DFT results

Task: estimate the r²SCAN result for the (10-10) surface of rhombohedral Ni3Se2 [R32] (6.9 Å film).
Answer: surface energy 0.9 J/m²